Computed values

PBE0-D3(BJ)//ωB97X-D3(BJ) gives the gas-phase dissociative electron attachment e⁻ + cod → C8H11⁻ (SMILES [CH]1/C=C\CC/C=C\C1) + H (parent molecule: 1,5-cyclooctadiene) (remark: not checked against measurements) a thermochemical onset at 0 K of 2.94 eV.

DFT (PBEsol) gives H at the Σ13 (320)[001] symmetric tilt grain boundary in fcc Cu (one solute atom per 0.69 nm²) (remark: only its sign in r2SCAN was checked against measurements) a solute-induced change in the work of separation per solute atom in the Rice-Wang model, solute staying where cleavage leaves it (negative = embrittling) of -0.24 eV.

RPBE on r2SCAN geometries predicts that an indium atom occupying an aluminum lattice site in copper dialuminide (CuAl2) [I4/mcm, no. 140] (remark: not checked against measurements) has a heat of solution of indium (references: bulk In and bulk Al) of 0.68 eV.

binary-encounter-Bethe (BEB) theory on Hartree-Fock orbitals with an ωB97M-V threshold gives gaseous IMe (name: 1,3-dimethylimidazol-2-ylidene) (remark: not checked against measurements) an electron energy at the ionization cross section maximum of 77 eV.

DD-RSH-CAM predicts that boron at an interstitial site in alpha-silicon nitride (remark: the guest may have taken a host atom's site) has a d_min(B–N), q = +1 of 1.46 angstrom.

r2SCAN + T-matrix and Boltzmann transport predicts that hydrogen at an interstitial site in beta-gallium(III) oxide (charge +1, no free-carrier scattering, averaged over directions) (remark: this method missed its lab check on dopants that give free carriers; the defect's scattering is probably a little low) has a lattice thermal conductivity at 300 K for a defect concentration of 1 × 10¹⁷ cm⁻³ of 18.7 W/(m K), a 300 K lattice thermal conductivity at a defect density of 1E18 cm-3 of 18.7 W/(m K), a kL (300 K, defect conc. 1e19 cm⁻³) of 18.6 W/(m K), a lattice thermal conductivity (LTC) with 1 × 10^20 defects/cm^3 at T = 300 K of 17.5 W/(m K) and a κL at 300 K with 1 × 10²¹ defects/cm³ of 13.3 W/(m K).

r2SCAN+rVV10 gives ferroelectric t-BaTiO3(001) (P4mm) between (001)-oriented iron plates with no voltage across them (17 cation planes thick, ending in BaO, bcc Fe strained to fit the film, abrupt single-domain model, at the interface that the polarization points toward) (remark: not checked against measurements) an O(film)–Fe(electrode) contacts per unit interface area of 6.4 per nm², a closest O(film)···Fe(electrode) contact of 2.00 angstrom, a mean interfacial bond length between film O and electrode Fe of 2.00 angstrom, a Ba(film)–Fe(electrode) contacts per unit interface area of 31.8 per nm², a closest Ba(film)···Fe(electrode) contact of 2.73 angstrom and a mean interfacial bond length between film Ba and electrode Fe of 3.40 angstrom.

B3LYP-D4/C-PCM gives In-N bond breaking by HBr(aq) in InN modeled as an In(OH)2(H2O)-NH2 cluster (3 further explicit waters, etchant at 1 mol/L, its parts already together, a path on which the metal first binds the new group) (remark: this method missed its lab check; the metal has fewer neighbors than in many solids, so may react far more easily than its film; the metal may hold too few waters; ωB97M-V's barriers on metals are below measured ones) a rise in G at 25 °C evaluated between the same two points as the ωB97M-V barrier of 47.0 kJ/mol.

r2SCAN+rVV10 gives Mo_2 cluster on the clean RuAl(110) surface (lowest form found, unreacted with the surface) (remark: this method missed its lab check; the program warned about an electronic state; the slab's magnetism may be an artefact) an island binding energy per atom with respect to well-separated adatoms (> 0 if bound) of 0.07 eV, a detachment energy of one atom to an isolated adatom of 0.13 eV, a formation energy per atom relative to the bulk metal of 1.40 eV and an Eb = (E_slab + n E_atom − E_cluster/slab)/n of 4.58 eV.

a mean-field microkinetic model on optB88-vdW//rev-vdW-DF2 (worse than guessing on published processes) predicts that thermal ALD of NiSi on Ni/Si-terminated NiSi(111) from Ni(CO)4, then Si2H6 (doses: 10 Pa for 2 s then 100 Pa for 10 s, with 5 s purges) (remark: this model missed its lab check; growth from the precursor alone may be false; the model has no sink for the precursor's carbon, so any that stays limits growth; self-limited growth, off the film's composition, with solid SiC favoured) has a net growth per cycle (GPC) of Ni at 200 °C of 6.0 atoms/nm² and a net growth per cycle (GPC) of Si at 200 °C of 12 atoms/nm².

DFT-LDA gives wurtzite AlN with Sb on 8.33% of the cation sites (stress-free, one quasi-random Al44Sb4N48 cell) (remark: the same calculation in HSE06 missed its lab check) a calculated VBM–CBM gap (counting any defect levels) of 1.23 eV.

RPBE on r2SCAN geometries gives Ag migration by the vacancy mechanism in Mo [Im-3m] (on Mo's site, paired with a vacancy of Mo) (remark: not checked against measurements) an Em (3D) of 1.21 eV, a highest transition-state energy among the impurity hops, referenced to the ground-state impurity–vacancy complex of 0.48 eV and a solute–vacancy binding energy (positive = attractive) of 0.53 eV.